First-principles data

Calculations on substitutional Mn on the Cu site (MnCu) (site 2 of 4) in copper indium gallium selenide (Cu3In2GaSe6) in C2 (site fraction 1/6) with MACE-MPA-0 (machine-learned potential) yield a ΔE_sub of 0.1 eV.
Calculations on substitutional Ga on the Mg site (GaMg) in akimotoite (magnesium metasilicate) in R-3 (site fraction 1/14) with hybrid DFT (HSE06) yield a calculated max. energy gap near E_F of 4.735 eV, a calculated HOMO-LUMO energy gap ΔE_HL of 1.743 eV, a net spin magnetisation per cell of 1 μ_B and a maximum spin magnetic moment on a single atom of 0.257 μ_B. As measured, undoped MgSiO3 (enstatite, Pbca) has a band gap of 8.8 eV (300 K, normal-incidence specular reflectance).
With HSE03, we obtain for the (100) surface of tungsten molybdenum oxide (WMo2O6) in P42/mnm (7.4 Å thick film) a workfunction of 6.3 eV.
With r2SCAN+rVV10, we obtain for a neutral Ni-on-Pt antisite defect (NiPt) in calcium nickel platinum oxide (CaNiPt3O8) in R-3m (pure-element reservoirs, 26-atom supercell) (remark: doubtful: it includes the strain energy of another functional's geometry) a defect formation energy of -0.8 eV.
Calculations on substitutional Cl on the O site (ClO) (next to 4 Ca) in calcium ruthenium oxide (Ca2Ru2O7) in I41/amd (site fraction 1/28) with DFT (r2SCAN) yield a cell parameter a of 7.245 angstrom, a unit-cell edge length c of 10.29 angstrom, an average bond length at the dopant site (4 nearest neighbors) of 2.509 angstrom and a lattice volume change on a per-atom basis of 2.900 %.
Calculations on a neutral B vacancy in BaRh2B2 in I4/mmm (25-atom cell) with r2SCAN+SOC yield a density of states within about 0.4 eV of the Fermi energy of 0.363 states/eV per atom.
With DFT-PBEsol, we obtain for Ti5TaIn4 in P4/mmm a calculated bandgap of 0.0 eV.
With DFT-PBEsol, we obtain for the (11-20) surface of Ru-Co compound Ru5Co3 in P3m1 (4.0 Å thick film) a magnetic moment per atom of 0.7 μB/atom.
With DFT (r2SCAN), we obtain for the (110) surface of Hf-Ru-Zn compound Hf4RuZn3 in P4/mmm (11.5 Å thick film) a workfunction of 4.4 eV.
Calculations on substitutional Se on the Te site (Se_Te) in SiTeV in P4/nmm (site fraction 1/8) with optPBE-vdW yield a ΔE_sub of -0.5 eV.
Calculations on the (010) surface of AsLiSSe in Cm (10.6 Å thick film) with DFT (r2SCAN) yield an ionisation energy of 5.5 eV.
With DFT-PBEsol, we obtain for the Cr-Pt compound CrPt5 in Cmmm a longitudinal wave speed c_L in a polycrystal of 4.526 km s⁻¹, a polycrystalline transverse sound velocity of 2.253 km s⁻¹ and a θ_D^el of 308.0 K.
Calculations on the (110) surface of ZrPdAg in I4mm (9.8 Å film) with DFT (r2SCAN) yield a density of states within about 0.2 eV of the Fermi energy of 0.575 states/eV per atom.
With DFT (LDA), we obtain for the (110) surface of barium tin oxide (Ba2Sn3O8) in C2/m (11.4 Å thick film) an ionisation energy of 5.2 eV.
Calculations on substitutional Ta on the Y site (TaY) in Y-Pt-Cu compound Y2Pt3Cu in P63/mmc (site fraction 1/12) with DFT-PBEsol yield a density of states within about 0.4 eV of the Fermi energy of 0.503 states/eV per atom.
Calculations on ordered CdSiP0.5As1.5 in C2 with hybrid DFT (HSE06) yield a calculated bandgap of 1.8 eV.
With vdW-DF3-opt2, we obtain for the (010) surface of PtAuAg2 in C2/m (8.5 Å film) (remark: doubtful) a density of states within about 0.2 eV of the Fermi energy of 0.412 states/eV per atom.
With DFT (r2SCAN), we obtain for substitutional Zn on the Li site (ZnLi) in BaHLiO in P4/nmm (site fraction 1/8) (remark: doubtful: the moment doesn't fit the electron count, so bands are partly filled on this k-mesh) a net spin magnetisation per cell of 0.852 μ_B and a maximum spin magnetic moment on a single atom of 0.093 μ_B.
With hybrid DFT (HSE06), we obtain for the (100) surface of MgZn2SSe2 in I-4m2 (4.0 Å film) a surface energy of 0.3 J/m².
With r2SCAN+SOC, we obtain for a neutral N vacancy in Zr3TaC2N2 in R-3m (32-atom cell) a density of states within about 0.4 eV of the Fermi energy of 0.282 states/eV per atom.
With HSE12s, we obtain for the (110) surface of strontium pyrophosphate in C2/m (11.4 Å thick film) an EA of 0.9 eV.
Calculations on the (110) surface of La-Y-Ga compound LaYGa2 in P4/mmm (10.2 Å thick film) with optB88-vdW yield a workfunction of 3.3 eV.
With HISS, we obtain for the (010) surface of silver gallium telluride in P21/c (8.2 Å thick film) a calculated E_g (direct) of 2.256 eV. When bulk AgGaTe2 (chalcopyrite, I-42d) is measured, the band gap is 1.32 eV (direct).
With DFT (r2SCAN), we obtain for the (10-10) surface of Hf3C2N in P-3m1 (11.2 Å film) a surface energy of 4.1 J/m².